DFT results

surface reaction Al(CH3CH(CH2)CH3)3* -> Al(CH3CH(CH2)CH3)2* + CH3CH(CH2)CH3* on Al3Sc(111) terminated by both Al and Sc, precovered with 6.9 Br per nm², 2.03 nm² surface supercell / RPBE//rev-vdW-DF2 / energy of the activated complex relative to the reactant in the gas phase 2.30 eV
N2H4(ads) → NH2NH(ads) + H(ads) on Mo(321) at a N(CH3)2 precoverage of 3.6 nm⁻², 1.11 nm² surface supercell / optB88-vdW//rev-vdW-DF2 (remark: the same calculation in rev-vdW-DF2 missed its lab check on clean surfaces' barriers; any barrier to entering the layer is left out) / energy of the activated complex relative to the reactant in the gas phase -0.64 eV
reaction Ti(N(CH3)2)2Cl2* → Ti(N(CH3)2)Cl2* + N(CH3)2* on Si-terminated C54-TiSi2(111) precovered with 3.7 N(CH3)2 per nm², 1.36 nm² surface supercell / RPBE//rev-vdW-DF2 (remark: the barrier may be too high, as the path starts above the reactants' lowest state; the layer rearranges into a higher form than its reference, and a lower one may exist) / energy of the activated complex relative to the reactant in the gas phase 5.03 eV
reaction Ru(Me-amd)2(CO)2* → Ru(Me-amd)(CO)2* + Me-amd* on Ru(0001) precovered with 5.0 CH3 per nm², 1.59 nm² cell, Me-amd: N,N'-dimethylacetamidinate / rev-vdW-DF2 (remark: this method missed its lab check on clean surfaces' barriers; any barrier to entering the layer is left out; DFT didn't follow the whole path) / energy of the activated complex relative to the reactant in the gas phase -1.55 eV
Co(CO)3(NO)(ads) → Co(CO)3(ads) + NO(ads) on CoSi2(111) (Si termination, Co precoverage 5.4 nm⁻²), 1.12 nm² surface supercell / optB88-vdW//rev-vdW-DF2 (remark: the same calculation in rev-vdW-DF2 missed its lab check on clean surfaces' barriers) / energy of the activated complex relative to the reactant in the gas phase -2.05 eV
SiH4* → SiH3* + H* on Cl-precovered, Si-terminated tetragonal WSi2(112) (8.0 Cl/nm²), 1.24 nm² surface supercell / RPBE//rev-vdW-DF2 (remark: the layer has a lower arrangement that the search missed; the surface itself rearranges; counts from the reactant's rearranged layer; may include a further rebuilding of the surface) / energy of the activated complex relative to the reactant in the gas phase 2.42 eV / transition-state energy relative to that on the clean surface, both referenced to the gas phase 1.72 eV
elementary step Ir(1,5-cyclooctadiene)(cyclopentadienyl)* → Ir(cyclo[CCHCHCHCH])(1,5-cyclooctadiene)* + H* over Ir(211), cod: 1,5-cyclooctadiene / rev-vdW-DF2 (remark: this method missed its lab check; the barrier may be far too high, as the path may not begin at the reactant's lowest pose; DFT didn't follow the whole path) / energy of the activated complex relative to the reactant in the gas phase -2.82 eV
reaction CoCp(CO)2* → Co(cyclo[CCHCHCHCH])(CO)2* + H* on Co/Si-terminated CoSi(100) precovered with 5.1 CH3 per nm², 1.56 nm² surface supercell / RPBE//rev-vdW-DF2 / energy of the activated complex relative to the reactant in the gas phase 0.66 eV / transition-state energy relative to that on the clean surface, both referenced to the gas phase 1.12 eV
reaction SiH3N(CH3)2* → N(CH3)2* + SiH3* on Ru/Si-terminated CsCl-type RuSi(110) precovered with 12.3 O per nm², 0.97 nm² surface supercell / rev-vdW-DF2 (remark: this method missed its lab check on clean surfaces' barriers; the surface itself rearranges; counts from the reactant's rearranged layer; the top may be too high, as its layer is in a higher form than the reactant's; the search may have missed a lower arrangement of the layer; may include a further rebuilding of the surface) / energy of the activated complex relative to the reactant in the gas phase 1.54 eV
dissociation of Rh(acac)3* into Rh(acac)2* and acac* on Rh(111) with 11.4 preadsorbed Al atoms per nm², 1.57 nm² cell, acac: acetylacetonate / r²SCAN+rVV10//rev-vdW-DF2 (remark: the same calculation in rev-vdW-DF2 missed its lab check on clean surfaces' barriers; the layer has a lower arrangement that the search missed; the barrier may be far too high, as the path may not begin at the reactant's lowest pose; the search may have missed a lower arrangement of the layer; the path may rise further; only an estimate, as no saddle converged; the slab's lower magnetic state isn't used; further bonds break past the saddle) / energy of the activated complex relative to the reactant in the gas phase -0.47 eV
reaction EtCpH* → (EtCp)* + H* on Ni/Si-terminated NiSi(111) precovered with 1.9 (EtCp) per nm², 1.54 nm² cell, EtCpH: 1-ethylcyclopentadiene / optB88-vdW//rev-vdW-DF2 (remark: the same calculation in rev-vdW-DF2 missed its lab check on clean surfaces' barriers; any barrier to entering the layer is left out) / energy of the activated complex relative to the reactant in the gas phase -1.26 eV
Al(CH3)2Cl* → Al(CH3)Cl* + CH3* on PF3-precovered (3.2 nm⁻²) Al/Ni-terminated NiAl(110), 0.94 nm² surface supercell / rev-vdW-DF2 (remark: this method missed its lab check on clean surfaces' barriers) / energy of the activated complex relative to the reactant in the gas phase -0.52 eV / transition-state energy relative to that on the clean surface, both referenced to the gas phase 0.37 eV
reaction Zr(N(CH3)2)3(Cp)* → Zr(cyclo[CCHCHCHCH])(N(CH3)2)3* + H* on Si-terminated ZrSi2(021) (axes c < a < b) / RPBE//rev-vdW-DF2 / energy of the activated complex relative to the reactant in the gas phase 1.54 eV
the reaction IrCl3* → IrCl2* + Cl* on Si-terminated IrSi(011) (axes b < a < c) precovered with 8.3 I per nm², 1.57 nm² cell / RPBE//rev-vdW-DF2 (remark: the layer rearranges into a higher form than its reference, and a lower one may exist; any barrier to entering the layer is left out; only an estimate, as no saddle converged) / energy of the activated complex relative to the reactant in the gas phase 0.20 eV
adsorbed Al(CH3)2Cl splitting into adsorbed Al(CH3)Cl and adsorbed CH3 on the Al-terminated (100) facet of RuAl, precovered with 1.9 PF3 nm⁻², 1.07 nm² surface supercell / r²SCAN+rVV10//rev-vdW-DF2 (remark: the same calculation in rev-vdW-DF2 missed its lab check on clean surfaces' barriers; the surface itself rearranges) / energy of the activated complex relative to the reactant in the gas phase -1.33 eV / transition-state energy relative to that on the clean surface, both referenced to the gas phase -0.57 eV
the reaction Mo(C6H6)2* → Mo(cyclo[CCHCHCHCHCH])(C6H6)* + H* on Si-terminated tetragonal MoSi2(112) precovered with 4.8 H per nm², 1.65 nm² cell / r²SCAN+rVV10//rev-vdW-DF2 (remark: the same calculation in rev-vdW-DF2 missed its lab check on clean surfaces' barriers; the surface itself rearranges; any barrier to entering the layer is left out) / energy of the activated complex relative to the reactant in the gas phase 0.12 eV
SiH3N(CH3)2(ads) → N(CH3)2(ads) + SiH3(ads) on Mo3Si(110) (Si termination, O precoverage 16.3 nm⁻²), 1.35 nm² surface supercell / rev-vdW-DF2 (remark: this method missed its lab check on clean surfaces' barriers; the barrier may be too high, as the path starts above the reactants' lowest state; the surface itself rearranges; counts from the reactant's rearranged layer; the top may be too high, as its layer is in a higher form than the reactant's; the search may have missed a lower arrangement of the layer; may include a further rebuilding of the surface; any barrier to entering the layer is left out) / energy of the activated complex relative to the reactant in the gas phase 0.20 eV
dissociation of adsorbed SiH2Cl2 into adsorbed SiHCl2 and H on the Cl-covered, Si-terminated NiSi2(111) surface (8.7 Cl nm⁻²), 1.15 nm² surface supercell / RPBE//rev-vdW-DF2 (remark: the surface itself rearranges) / energy of the activated complex relative to the reactant in the gas phase 3.01 eV
SiH2Cl2* scission to SiH2Cl* + Cl* on Si-terminated TaSi2 (10-12) precovered by 9.2 Cl nm⁻², 1.53 nm² surface supercell / rev-vdW-DF2 (remark: this method missed its lab check on clean surfaces' barriers; the layer has a lower arrangement that the search missed; the surface itself rearranges; counts from the reactant's rearranged layer; the top may be too high, as its layer is in a higher form than the reactant's; may include a further rebuilding of the surface; the layer is metastable; only an estimate, as no saddle converged) / energy of the activated complex relative to the reactant in the gas phase 2.45 eV
reaction vtms* → Si(CH3)3* + CH2CH* on Al/Cu-terminated θ-CuAl2(101), vtms: vinyltrimethylsilane, SiC5H12 / RPBE//rev-vdW-DF2 (remark: the surface itself rearranges) / energy of the activated complex relative to the reactant in the gas phase 1.55 eV
splitting of surface-bound IrCl(CO)3 into surface-bound Ir(CO)3 and Cl on the Al/Ir-terminated (110) face of IrAl already carrying 3.9 C2H5 adsorbates per square nanometer, 1.02 nm² surface supercell / optB88-vdW//rev-vdW-DF2 (remark: the same calculation in rev-vdW-DF2 missed its lab check on clean surfaces' barriers; the saddle has no imaginary mode on a rigid slab; any barrier to entering the layer is left out) / energy of the activated complex relative to the reactant in the gas phase -2.45 eV
reaction SiH2I2* → SiHI2* + H* on Si-terminated PtSi(011) (axes b < a < c) precovered with 10.1 F per nm², 1.58 nm² surface supercell / rev-vdW-DF2 (remark: this method missed its lab check on clean surfaces' barriers; the layer has a lower arrangement that the search missed; the surface itself rearranges; counts from the reactant's rearranged layer; the top may be too high, as its layer is in a higher form than the reactant's; may include a further rebuilding of the surface; any barrier to entering the layer is left out) / energy of the activated complex relative to the reactant in the gas phase -0.10 eV
step HF* → F* + H* on the Si-terminated NbSi2(10-12) surface with a F precoverage of 16.3 nm⁻², 1.53 nm² surface supercell / optB88-vdW//rev-vdW-DF2 (remark: the same calculation in rev-vdW-DF2 missed its lab check on clean surfaces' barriers; the layer has a lower arrangement that the search missed; the barrier may be too high, as the path starts above the reactants' lowest state; the surface itself rearranges; the layer rearranges into a higher form than its reference, and a lower one may exist; may include a further rebuilding of the surface) / energy of the activated complex relative to the reactant in the gas phase 1.01 eV / transition-state energy relative to that on the clean surface, both referenced to the gas phase 1.09 eV